DFT results

In the lab, Ca1 O5 Si2 (titanite A2/a, C2/c) shows a bulk modulus of 178.2 GPa (isothermal, A2/a phase stable above about 0.2 GPa, K' fixed at 4, high-pressure X-ray diffraction). Calculations on Ca1 O5 Si2 (P-1, No. 2) with r2SCAN, Reuss's bound at 300 K yield a bulk modulus in the Reuss approximation at T = 300 K from the r2SCAN meta-GGA of 114.7 GPa.